{"formula": "MgCuSn2P4", "sg": "I-4", "case": "119Sn Mössbauer spectrum", "xc": "DFT (r2SCAN)", "site-averaged isomer shift δIS (CaSnO₃ or SnO₂ reference) [mm/s]": 1.71}
{"formula": "tetragonal PtRhSn₂Sr", "sg": "P4/nmm, No. 129", "case": "Mössbauer hyperfine parameters of 119Sn", "xc": "DFT (r2SCAN)", "site-averaged isomer shift δIS (CaSnO₃ or SnO₂ reference) [mm/s]": 1.70}
{"formula": "tetragonal Ca₅OSn₃", "sg": "I4/mcm, No. 140", "case": "Mössbauer hyperfine parameters of 119Sn", "xc": "DFT (r2SCAN)", "site-averaged isomer shift δIS (CaSnO₃ or SnO₂ reference) [mm/s]": 1.99}
{"formula": "monoclinic Li₄Mn₃O₁₆Sn₂Ti₃", "sg": "Cm, No. 8", "case": "Mössbauer hyperfine parameters of 119Sn", "xc": "DFT (r2SCAN)", "site-averaged isomer shift δIS (CaSnO₃ or SnO₂ reference) [mm/s]": 0.19}
{"formula": "monoclinic Au₂Sn₂Zn", "sg": "P2₁/m, No. 11", "case": "Mössbauer hyperfine parameters of 119Sn", "xc": "DFT (r2SCAN)", "site-averaged isomer shift δIS (CaSnO₃ or SnO₂ reference) [mm/s]": 2.54}
{"formula": "orthorhombic Sc₅Sn₆Ti₅", "sg": "Amm2, No. 38", "case": "Mössbauer hyperfine parameters of 119Sn", "xc": "DFT (r2SCAN)", "site-averaged isomer shift δIS (CaSnO₃ or SnO₂ reference) [mm/s]": 1.72}
{"formula": "orthorhombic FeSn₃V₁₂", "sg": "Pmmm, No. 47", "case": "Mössbauer hyperfine parameters of 119Sn", "xc": "DFT (r2SCAN)", "site-averaged isomer shift δIS (CaSnO₃ or SnO₂ reference) [mm/s]": 1.45}
{"formula": "Sr3Ca4Sn3N2", "sg": "Cmmm", "case": "119Sn Mössbauer spectrum", "xc": "DFT (r2SCAN)", "site-averaged isomer shift δIS (CaSnO₃ or SnO₂ reference) [mm/s]": 1.93}
{"formula": "Nb12Sn3Ge", "sg": "Pmmm", "case": "119Sn Mössbauer spectrum", "xc": "DFT (r2SCAN)", "site-averaged isomer shift δIS (CaSnO₃ or SnO₂ reference) [mm/s]": 1.40}
{"formula": "Mg6AgSn5", "sg": "Cmmm", "case": "119Sn Mössbauer spectrum", "xc": "DFT (r2SCAN)", "site-averaged isomer shift δIS (CaSnO₃ or SnO₂ reference) [mm/s]": 2.46}
{"formula": "SrMgSn2", "sg": "Pnma", "case": "119Sn Mössbauer spectrum", "xc": "DFT (r2SCAN)", "site-averaged isomer shift δIS (CaSnO₃ or SnO₂ reference) [mm/s]": 2.05}
{"formula": "tetragonal F₁₉Ga₃Sn₅", "sg": "I4cm, No. 108", "case": "Mössbauer hyperfine parameters of 119Sn", "xc": "DFT (r2SCAN)", "site-averaged isomer shift δIS (CaSnO₃ or SnO₂ reference) [mm/s]": 4.10}